Calculated properties

At the vdW-DF3-opt1 level, the (010) face of La2ZnSi (P2_1/m) (10.3-Å-thick slab) shows a mean density of states in a window of roughly ±0.2 eV centred on EF of 1.023 states/eV per atom.